formula	symmetry	system	functional	result
Li3AsSe3S	Cm	on the lattice of Li3SbSe3S	DFT (r2SCAN)	calculated band gap E_g 1.76 eV
ZnAlNO	Pmc2₁, #26	-	DFT (r2SCAN)	min. optical phonon freq. at Γ (imag. as negative) 106.1 cm-1; mean electronic dielectric constant ε_∞ 4.170; polarization-averaged long-wavelength refractive index 2.042